PBEsol on HSE06 geometries predicts that Zn on Si's site in Si2N2O (space group Cmc21) (charge 0, spin 1, about C1 symmetry, nucleus: Si with 1 O at 1.61 Å and 3 N at 1.71 to 1.73 Å, 1.73 Å from the atom with the most spin) (remark: the isotropic part lacks core polarization) has a ²⁹Si isotropic hyperfine coupling constant of 13.4 MHz and an anisotropic ²⁹Si hyperfine constant b (A∥ = a + 2b) of 0.20 MHz. DD-PBE0 on HSE06 geometries gives the complex formed by hydrogen in an interstitial position and a silicon-site vacancy in zinc-blende Si$_{0.5}$Ge$_{0.5}$ (space group No. 216) (an ordered alloy, charge 0, spin 1/2, about Cs symmetry, nucleus: Si with 4 Ge at 2.40 Å, 6.05 Å from the atom with the most spin) (remark: the isotropic part lacks core polarization) a ²⁹Si isotropic hyperfine coupling constant of -11.9 MHz and an anisotropic ²⁹Si hyperfine constant b (A∥ = a + 2b) of -2.06 MHz. r2SCAN on HSE06 geometries predicts that the complex formed by carbon in an interstitial position and substitutional germanium in diamond cubic silicon (space group No. 227) (charge +1, spin 1/2, about Cs symmetry, nucleus: Si with 4 Si at 2.29 to 2.36 Å, 3.39 Å from the atom with the most spin, mean of 2 alike) (remark: sensitive to the k-mesh; rough, as it's sensitive to the k-mesh; the isotropic part lacks core polarization) has a ²⁹Si isotropic hyperfine coupling constant of -38.5 MHz and an anisotropic ²⁹Si hyperfine constant b (A∥ = a + 2b) of -5.53 MHz. DD-PBE0 on HSE06 geometries predicts that the complex formed by a phosphorus atom occupying a silicon lattice site and a boron atom occupying a silicon lattice site in beta-silicon nitride (space group No. 176) (charge +1, spin 1/2, about C1 symmetry, nucleus: Si with 4 N at 1.72 to 1.77 Å, 3.25 Å from the atom with the most spin) (remark: the isotropic part lacks core polarization) has a ²⁹Si isotropic hyperfine coupling constant of 4.91 MHz and an anisotropic ²⁹Si hyperfine constant b (A∥ = a + 2b) of -0.47 MHz.